aqueous cleavage of the Si-N bond of SiF2-NH in the ring SiF2NH(SiH2NH)2 (a cluster model of silicon nitride) by HF with H3O⁺, 3 more waters included explicitly, 1 mol dm⁻³ etchant with its components already associated, proceeds associatively
functional: ωB97M-V/C-PCM//B3LYP-D4
remark: this method missed its lab check; rough, as its top isn't a saddle; ωB97M-V's Si-N barriers are far below those from measured etch rates
Gibbs free energy barrier at 25 °C (largest rise from the reactants or any preceding minimum): 28.1 kJ mol⁻¹
lg(k/s⁻¹) per bond from Eyring theory at 25 °C and c(preassociated etchant) = 1 mol/L: 7.9

the aqueous cleavage of the Si-C bond of Si(OH)3-CH2SiH3 (a cluster model of SiC or SiCO) by F⁻, 1 further explicit water, etchant at 1 mol/L, associative path
functional: r2SCAN-D4/SMD//B3LYP-D4
remark: this method missed its lab check; B3LYP-D4 and ωB97M-V disagree, so the saddle may be misplaced; with so few waters the separated reactants lie too high, so the etchant seems too reactive
Gibbs free energy barrier at 25 °C (largest rise from the reactants or any preceding minimum): 103.1 kJ mol⁻¹
log10 of the pseudo-first-order Eyring rate constant per bond in s⁻¹ at 25 °C and 1 mol/L etchant: -5.3